According to r2SCAN, neutral Zn(i) in Ba3Zn4Si4 in Immm, #71 (cell size N_atoms = 33) has a density of electronic states g(E) within roughly 0.4 eV on either side of the Fermi level of 0.272 states/eV per atom.
According to MGGAC, neutral V(Fe) in Be12Fe in I4/mmm, #139 (cell size N_atoms = 52) has a density of electronic states g(E) within roughly 0.4 eV on either side of the Fermi level of 0.161 states/eV per atom.
According to MS-B86bl, C substituting for N in MoN in Pm-3m (1 in 12) has a density of electronic states g(E) within roughly 0.4 eV on either side of the Fermi level of 0.367 states/eV per atom.
At the LDA level, Sc2Co2RhSn2 in Cm, #8 shows a density of electronic states g(E) within roughly 0.4 eV on either side of the Fermi level of 0.673 states/eV per atom.